[GGA-PBEsol] Sc₂Ti₂BiSb [Cmmm]: theoretical electronic band gap = 0.00 eV
[MS2] MgZrSi2O7 [C2] (remark: doubtful: it includes the strain energy of another functional's geometry): formation energy per atom = -3.13 eV per atom
[SCAN] CaPdP [P6₃/mmc], -1% biaxial strain in the (10-10) plane: density of electronic states g(E) within roughly 0.2 eV on either side of the Fermi level = 0.579 states/eV per atom
[rSCAN] RbKNaAs [P63mc]: mean atomic volume = 34.3 Å³ per atom
[r²SCAN] beta-MoB2 [R-3m]: formation energy per atom = -0.44 eV per atom [experiment: MoB2 (phase not stated): formation enthalpy = -23 kcal/mol (298 K)]
[MACE-MPA-0+D3(BJ) (machine-learned potential)] Ge4RuP4 [P1], -1.5% uniaxial strain along [100]: mean atomic volume = 17.9 Å³ per atom
[r²SCAN] SbNO [I2₁2₁2₁]: θD from elastic constants = 202.8 K
[r²SCAN] Ag6ZnGa [P-6m2], at 3 GPa: volumetric strain = -2.708 %